Computed values

Within DFT-r2SCAN, the (0001) surface plane of CrSi2-type HfSn₂ (HfSn₂-terminated, with HfSn₂ beneath) is found to have a surface relaxation Δz of the outer Hf atoms (relative to the slab center, outward positive) of -0.14 angstrom and a surface relaxation Δz of the outer Sn atoms (relative to the slab center, outward positive) of 0.14 angstrom.